{"compound": "BCl3 on the bare GaSb(110) surface", "system": "coverage 0.63 per nm², intact", "method": "r²SCAN+rVV10", "shortest interfacial B-Sb bond, adsorbate B to substrate Sb [angstrom]": 2.36, "largest change in B-Cl bond length on adsorption [angstrom]": 0.145}